Computed values

CoAsS (space group P213) | r2SCAN shifted to the HSE06 gap | long-wavelength refractive index: 3.97 | high-frequency dielectric constant: 15.8 | optical constant n at 589 nm: 5.20 | optical absorption edge at 1 μm⁻¹ (direct transitions only): 2.10 eV | theoretical offset of the absorption onset above the band gap: 0.34 eV | optical absorption edge at 10 μm⁻¹ (direct transitions only): 2.33 eV
VRh4Pt4 (space group I4/mmm) | r2SCAN | electron occupation of the 3d subshell per vanadium atom: 3.7 | centre of gravity of the occupied V 3d states with respect to the Fermi energy: -2.63 eV | electron occupation of the 4d subshell per rhodium atom: 8.2 | centre of gravity of the occupied Rh 4d states with respect to the Fermi energy: -3.03 eV | electron occupation of the 5d subshell per platinum atom: 8.9 | centre of gravity of the occupied Pt 5d states with respect to the Fermi energy: -3.82 eV
La3AuIn3Ge2 (lanthanum gold indium germanide) (space group P-62m) | r2SCAN | bulk modulus K: 68 GPa
CaZr4Se8 (calcium zirconium selenide) (space group R-3m) | r2SCAN+rVV10 | volume per atom: 25.9 A^3/atom